When GeSi₂ (Imma) (2 GPa) is calculated with LDA, the volume is 20 Å³/atom.